{"formula": "CuNiZn2Si", "sg": "P2/m, No. 10", "xc": "DFT-r2SCAN", "enthalpy of formation [eV atom⁻¹]": -0.2}
{"formula": "TaNbC2", "sg": "P4/nmm, No. 129", "xc": "DFT-HSE06", "remark": "doubtful: it includes the strain energy of another functional's geometry", "enthalpy of formation [eV atom⁻¹]": -0.7}
{"formula": "Mo2P3As", "sg": "Cm", "xc": "DFT (LDA)", "remark": "doubtful: it includes the strain energy of another functional's geometry", "enthalpy of formation [eV atom⁻¹]": -0.5}
{"formula": "Hf4Ni7PdSn4", "sg": "P-43m, No. 215", "xc": "BEEF-vdW", "enthalpy of formation [eV atom⁻¹]": -0.5}
{"formula": "Sr4Pt4InGaSn6", "sg": "P1, No. 1", "xc": "DFT-PBEsol", "enthalpy of formation [eV atom⁻¹]": -0.8}
{"formula": "Hf4MoGe3", "sg": "I4/mcm, No. 140", "xc": "MACE-MPA-0 (machine-learned potential)", "enthalpy of formation [eV atom⁻¹]": -0.6}
{"formula": "ScGa2N3", "sg": "Cmc21", "xc": "PET-OMat-S (machine-learned potential)", "enthalpy of formation [eV atom⁻¹]": -0.9}
{"formula": "Ca4Zn2N2BiSb", "sg": "Pm, No. 6", "xc": "MS-B86bl", "remark": "doubtful: it includes the strain energy of another functional's geometry", "enthalpy of formation [eV atom⁻¹]": -0.7}
{"formula": "chalcopyrite CdSiAs2", "xc": "DFT-r2SCAN", "enthalpy of formation [eV atom⁻¹]": -0.2, "experimental value": "formation enthalpy = -74.5 kJ/mol"}
{"formula": "Ag3Al2GaS6", "sg": "P31m", "xc": "TPSS", "enthalpy of formation [eV atom⁻¹]": -0.6}
{"formula": "La6IrSn2", "sg": "P-62m, No. 189", "xc": "OFR2", "remark": "doubtful: it includes the strain energy of another functional's geometry", "enthalpy of formation [eV atom⁻¹]": -0.7}
{"formula": "Lu2Te3", "sg": "R-3, No. 148", "xc": "PET-OMAD-S (machine-learned potential)", "enthalpy of formation [eV atom⁻¹]": -1.1}
{"formula": "La2Cu2Al3Ga3", "sg": "C2, No. 5", "xc": "DFT-PBEsol", "enthalpy of formation [eV atom⁻¹]": -0.6}
{"formula": "In2AlGaSSe3", "sg": "Pm, No. 6", "xc": "PBEsol+D3(BJ)", "enthalpy of formation [eV atom⁻¹]": -0.6}
{"formula": "MgCd3AsSe2I", "sg": "P1, No. 1", "xc": "DFT-r2SCAN", "enthalpy of formation [eV atom⁻¹]": -0.7}
{"formula": "MgSc2Se4 spinel", "xc": "rev-vdW-DF2", "enthalpy of formation [eV atom⁻¹]": -1.6}
{"formula": "ZrSHBr", "sg": "R3m, No. 160", "xc": "r2SCAN+D3(BJ)-ATM", "enthalpy of formation [eV atom⁻¹]": -1.5}
{"formula": "ZrNbPd12Sb2", "sg": "I4/mmm, No. 139", "xc": "rev-vdW-DF2", "remark": "doubtful: it includes the strain energy of another functional's geometry", "enthalpy of formation [eV atom⁻¹]": -0.4}
{"formula": "Sc4SbTeS2", "sg": "P2/m", "xc": "LAK", "remark": "doubtful: it includes the strain energy of another functional's geometry", "enthalpy of formation [eV atom⁻¹]": -1.5}
{"formula": "VRh3", "sg": "Pm-3m", "xc": "PET-MAD-S 1.6 (machine-learned potential)", "enthalpy of formation [eV atom⁻¹]": -0.4}
{"formula": "BaMgAu2Ga", "sg": "I-4m2", "xc": "r2SCAN+SOC", "remark": "doubtful: it includes the strain energy of another functional's geometry", "enthalpy of formation [eV atom⁻¹]": -0.7}
{"formula": "Y3Au4Ga2", "sg": "C2/m, No. 12", "xc": "DFT-PBEsol", "enthalpy of formation [eV atom⁻¹]": -0.9}
{"formula": "Y3Zn2Ga", "sg": "P4/mmm, No. 123", "xc": "DFT-HSE06", "remark": "doubtful: it includes the strain energy of another functional's geometry", "enthalpy of formation [eV atom⁻¹]": -0.5}
{"formula": "RbKBa4Bi2O10", "sg": "C2/m, No. 12", "xc": "PBEsol+D3(BJ)", "remark": "doubtful: it includes the strain energy of another functional's geometry", "enthalpy of formation [eV atom⁻¹]": -2.1}